DFT results

Compound; Symmetry; Theory; Lowest zone-center optical phonon frequency (negative if imaginary) [cm-1]
CaMgPd2O6; Amm2; PBEsol; 119.7
TiV2N; P4/nmm; SevenNet-l3i5 (machine-learned potential); 54.84